Calculated properties

| Compound | Space group | Case | Theory | Substitution energy E_sub [eV] |
|---|---|---|---|---|
| In3GaAl4P8 | P3m1, no. 156 | aluminum-site germanium (Ge_Al) (site 2 of 4), on 1 of 12 sublattice sites | DFT-PBEsol | 1.63 |